DFT results

## InGaZnO4 in P2/m, interstitial F, Ga and Zn ordered in rows, charge +2, spin 3/2, about Cs symmetry, nucleus: F with 1 Ga at 1.92 Å and 2 Zn at 1.99 to 2.00 Å, part of the defect, 4.45 Å from the atom with the most spin
DFT-HSE06 results
remark: in a test radical the isotropic part was over 25% off the all-electron value
principal ¹⁹F hyperfine value (smallest in size): -11.5 MHz
principal ¹⁹F hyperfine value (middle in size): 22.3 MHz
principal ¹⁹F hyperfine value (largest in size): 38.7 MHz
core-polarization part of the isotropic ¹⁹F hyperfine coupling: -17.5 MHz